Computed values

CsNaTiO3 (Cmcm), neutral O vacancy by r2SCAN meta-GGA -> ΔM_tot per vacancy 0.00 μB
LaCuW2O8 (P-1), neutral O vacancy by r2SCAN meta-GGA -> ΔM_tot per vacancy 0.00 μB
CaGa2P2 (P63/mmc), neutral vacancy on the gallium sublattice (V_{Ga}) by r2SCAN meta-GGA -> ΔM_tot per vacancy 0.00 μB
Ag2In2Se3S (C2), neutral vacancy on the sulfur sublattice (V_{S}) by HSE06+D3 -> ΔM_tot per vacancy 0.00 μB